## sodium chromate (Cmcm), gap: own, wavelength: 203, period: 106, width: 32, height: 158
Meep, on r2SCAN results
extinction ratio of the wire grid at 203 nm: 8.5 dB
WGP transmission T (λ = 203 nm): 54 %